amorphous InGaZnO<sub>4</sub> with a low mass density of 5.53 g cm⁻³, O atom (bonded to 1 In, 1 Ga and 2 Zn; 3.78 Å from the defect) at interstitial H (charge +1; as a hydroxyl; nearest metals Zn at 2.4 Å, Zn at 2.5 Å, Zn at 2.7 Å, In at 3.1 Å and Ga at 3.4 Å) / HSE06 on r2SCAN geometries (remark: such values missed their lab check; a learned potential made the glass; includes a lasting rearrangement of the glass; the sign means little, as η is near 1) / quadrupole coupling C_Q of ¹⁷O: -3.16 MHz